crystal  symmetry  theory  remark  formation energy [eV/atom]
Zn₂Si  R3̄m  MACE-MPA-0 (machine-learned potential)  -  0.21
Mn2AlB2 MAB phase  Cmmm  DFT-PBEsol  -  -0.53
Pb3BeN2O  P4/mmm  DFT-r2SCAN  doubtful  -0.07
ordered GeS₀.₅Te₁.₅  Cm  DFT-r2SCAN  doubtful: it includes the strain energy of another functional's geometry  -0.09
MgSrPO₄F  C2/c  DFT (LDA)  doubtful: it includes the strain energy of another functional's geometry  -3.33
Al₆ZnY₂  C2/m  PET-MAD-S 1.6 (machine-learned potential)  -  -0.42
Zn₃Pd₂Sc  P6/mmm  PET-MAD-S 1.6 (machine-learned potential)  -  -0.60
ordered PdSe₁.₇₅S₀.₂₅  P3m1  DFT (LDA)  doubtful: it includes the strain energy of another functional's geometry  -0.33
MoTiN  P4/nmm  PET-OMat-S (machine-learned potential)  -  -1.07
Rh₂LaB₂P  I4/mmm  r2SCAN-L  -  -0.68
ZnPtScMg  F4̄3m  DFT-HSE06  -  -0.78
ZnCaO₂  Cmcm  optB88-vdW  -  -2.52